Computed values

Calculations on orthorhombic BaCaPt in Pnma with DFT (LDA) yield a formation energy of -0.7 eV per atom.